{"compound": "Co3Al4", "space_group": "R-3m, No. 166", "system": "(0001) slab, 12.8 Å film", "method": "WC", "density of states within about 0.2 eV of the Fermi level [states/eV per atom]": 0.679}
{"compound": "La6InSn2", "space_group": "P-62m, No. 189", "system": "(10-10) slab, 22.6 Å film", "method": "r2SCAN+D3(BJ)-ATM", "density of states within about 0.2 eV of the Fermi level [states/eV per atom]": 1.305}
{"compound": "SrTl", "space_group": "Pm-3m", "system": "(110) surface, 11.4 Å film", "method": "PBEsol", "density of states within about 0.2 eV of the Fermi level [states/eV per atom]": 0.704}
{"compound": "Mo3Co3Al2", "space_group": "R32, No. 155", "system": "(10-10) slab, 8.0 Å film", "method": "r²SCAN", "density of states within about 0.2 eV of the Fermi level [states/eV per atom]": 1.007}
{"compound": "CoPtNi2", "space_group": "P4mm, No. 99", "method": "optB88-vdW", "density of states within about 0.2 eV of the Fermi level [states/eV per atom]": 1.306, "mean Fermi velocity [10⁵ m/s]": 2.737, "spin polarisation near the Fermi level [%]": -66.73, "largest spin moment on one atom [μB]": 1.717}
{"compound": "La2PdAs", "space_group": "Cmcm, No. 63", "method": "HSEsol", "density of states within about 0.2 eV of the Fermi level [states/eV per atom]": 0.554}
{"compound": "Mo2RhNi", "space_group": "Pmmm, No. 47", "system": "(110) slab, 6.6 Å film", "method": "r2SCAN+rVV10", "density of states within about 0.2 eV of the Fermi level [states/eV per atom]": 1.093}
{"compound": "Sn3AsTe2", "space_group": "C2/m, No. 12", "system": "(001) slab, 13.1 Å film", "method": "HISS+SOC", "density of states within about 0.2 eV of the Fermi level [states/eV per atom]": 0.311}
{"compound": "La4Zn3Ga", "space_group": "R-3m, No. 166", "system": "(11-20) slab, 13.1 Å film", "method": "r2SCAN+SOC", "density of states within about 0.2 eV of the Fermi level [states/eV per atom]": 0.896}
{"compound": "Ag4Cu3", "space_group": "C2/m, No. 12", "system": "(001) slab, 15.1 Å film", "method": "HSE06", "density of states within about 0.2 eV of the Fermi level [states/eV per atom]": 0.234}
{"compound": "TiNbSe", "space_group": "P4/nmm, No. 129", "method": "LDA", "density of states within about 0.2 eV of the Fermi level [states/eV per atom]": 0.613}
{"compound": "Ti2Rh", "space_group": "I4/mmm, No. 139", "system": "(001) slab, 4.8 Å film", "method": "r2SCAN+D3(BJ)-ATM", "density of states within about 0.2 eV of the Fermi level [states/eV per atom]": 1.581}
{"compound": "TiNiSi2", "space_group": "P4/nmm, No. 129", "method": "HSE06", "density of states within about 0.2 eV of the Fermi level [states/eV per atom]": 0.483}
{"compound": "TiTa2NbC4", "space_group": "P4mm, No. 99", "system": "(110) slab, 4.4 Å film", "method": "HSEsol", "density of states within about 0.2 eV of the Fermi level [states/eV per atom]": 0.244}
{"compound": "YbPt3", "space_group": "Pm-3m", "system": "(111) surface, 4.7 Å film", "method": "r²SCAN", "remark": "doubtful", "density of states within about 0.2 eV of the Fermi level [states/eV per atom]": 4.394}
{"compound": "NiPtBi2", "space_group": "P-3m1, No. 164", "system": "(11-20) slab, 10.7 Å film", "method": "vdW-DF-C09", "density of states within about 0.2 eV of the Fermi level [states/eV per atom]": 0.594}
{"compound": "NbPtS2Se2", "space_group": "Pm, No. 6", "system": "sheet, 1 layer", "method": "r2SCAN+D3(BJ)+SOC", "density of states within about 0.2 eV of the Fermi level [states/eV per atom]": 0.577}
{"compound": "Ti3Ga2N", "space_group": "P4_132, No. 213", "system": "(001) slab, 5.1 Å film", "method": "r²SCAN", "density of states within about 0.2 eV of the Fermi level [states/eV per atom]": 0.776}
{"compound": "MoCr4", "space_group": "I4/m, No. 87", "system": "(101) slab, 10.6 Å film", "method": "PBEsol", "density of states within about 0.2 eV of the Fermi level [states/eV per atom]": 0.988}
{"compound": "ZrRhPdAl", "space_group": "I-4m2, No. 119", "system": "(100) slab, 8.3 Å film", "method": "SCAN+rVV10", "density of states within about 0.2 eV of the Fermi level [states/eV per atom]": 0.584}
{"compound": "PtNi5Al6", "space_group": "Cmmm, No. 65", "system": "(010) slab, 6.2 Å film", "method": "HISS", "density of states within about 0.2 eV of the Fermi level [states/eV per atom]": 0.296}
{"compound": "vanadium tetraphosphide", "space_group": "C2/m, No. 12", "system": "(001) slab, 9.8 Å film", "method": "PBEsol", "density of states within about 0.2 eV of the Fermi level [states/eV per atom]": 0.440}
{"compound": "Pd2Au2Cu", "space_group": "C2/m", "system": "(110) surface, 3.5 Å film", "method": "HSE06", "density of states within about 0.2 eV of the Fermi level [states/eV per atom]": 0.263}
{"compound": "NbPt6Ni2", "system": "(100) film, about 11 Å thick (on the ordered crystal's own axes), with Pd for the outermost Pt", "method": "optB88-vdW", "density of states within about 0.2 eV of the Fermi level [states/eV per atom]": 0.951}
{"compound": "Sc3NiZn2", "space_group": "P4/mmm, No. 123", "system": "(110) slab, 9.1 Å film", "method": "PBEsol", "density of states within about 0.2 eV of the Fermi level [states/eV per atom]": 0.887}
{"compound": "Hf4ZrC2N3", "space_group": "C2/m, No. 12", "method": "HSE06", "density of states within about 0.2 eV of the Fermi level [states/eV per atom]": 0.193}
{"compound": "PtCu5", "space_group": "P2/m", "method": "PBEsol", "density of states within about 0.2 eV of the Fermi level [states/eV per atom]": 0.311}
{"compound": "BaNiGa3", "space_group": "I4mm, No. 107", "system": "(100) slab, 8.8 Å film", "method": "GAM", "remark": "doubtful", "density of states within about 0.2 eV of the Fermi level [states/eV per atom]": 0.628}
{"compound": "ZrTi2V2N5", "space_group": "I4/mmm", "system": "(110) surface, 6.4 Å film", "method": "HSE06", "density of states within about 0.2 eV of the Fermi level [states/eV per atom]": 0.144, "largest spin moment on one atom [μB]": 1.778}
{"compound": "Sc6Ag5Sn", "system": "(001) film, about 7 Å thick ({110} on the underlying cubic axes), with Cd for the outermost Ag", "method": "PBEsol", "density of states within about 0.2 eV of the Fermi level [states/eV per atom]": 1.242}
{"compound": "BaCa4Zn", "space_group": "P4/mmm, No. 123", "method": "r2SCAN+SOC", "density of states within about 0.2 eV of the Fermi level [states/eV per atom]": 1.228}
{"compound": "Sn5Se5S", "space_group": "C2/m, No. 12", "system": "(100) slab, 6.1 Å film", "method": "LDA", "density of states within about 0.2 eV of the Fermi level [states/eV per atom]": 0.707}